K2FeF4 (I4/mmm): theory against experiment

Néel temperature: calculated: r²SCAN+U fit to orders, Monte Carlo 45 K; r²SCAN+U 45 K | measured: 67.2 K